Calculated properties

1. Y4PbS2 (Cmcm), (012) surface: r²SCAN+rVV10 work function 3.64 eV